Computed values

Q: What does PBEsol+D3(BJ) give for NaAlTe2 in P-3m1?
A: The directionally averaged hole effective mass (harmonic mean) is 0.354 m₀, the Voigt–Reuss–Hill shear modulus is 26.49 GPa, the E_VRH is 66.02 GPa, the elastic tensor component C11 is 92.61 GPa and the elastic tensor component C12 is 32.43 GPa.

Q: What does M06-SX give for CH4N2Te in P21212 (at 0.5 GPa)?
A: The average electron effective mass is 1.04 m₀.

Task: estimate the B1WC result for H3CdSCl3 in Pm.
Answer: calculated band gap E_g 2.79 eV

Task: estimate the HISS result for Au2CuIn4 in R-3m.
Answer: DOS within ~0.2 eV of E_F 0.324 states/eV per atom